Calculated properties

| Crystal | Symmetry | Case | Theory | Remark | Result |
|---|---|---|---|---|---|
| ScZr2Zn6 | P6/mmm | (10-10) surface, 19.2 Å film | HSE06 hybrid DFT | - | work function 4.4 eV |
| Fe2BaSe4 | I4/m | (100)-oriented surface, 11.5 Å slab | GGA-PBEsol | - | magnetic moment 0.3 μB/atom |
| ZrF4 (zirconium tetrafluoride) | Ccce | two-dimensional structure, 2L | HSE06+D3 | - | computed band gap 7.9 eV |
| ZnCoRhMn | F-43m | (110)-oriented surface, 6.1 Å slab | PBEsol+DMFT | - | largest lasting moment of a d shell in the paramagnet 3.727 μB; largest instantaneous moment of a d shell 3.851 μB |
| CrSbSe | P2_13 | - | TASK | - | largest spin moment on one atom 3.515 μB |
| NiCaSi3 | I4mm | - | DFT-LDA | - | density of states within about 0.2 eV of the Fermi level 0.288 states/eV per atom |
| In4NPAs2 | Pmm2 | Si substituting for P (Si(P)), substituted fraction x = 1/4 | r2SCAN+rVV10 | doubtful: it includes the strain energy of another functional's geometry | substitution energy 1.8 eV |
| NiCo6Ti5 | Immm | (001)-oriented surface, 17.8 Å slab | GGA-PBEsol | - | surface energy 2.4 J/m2 |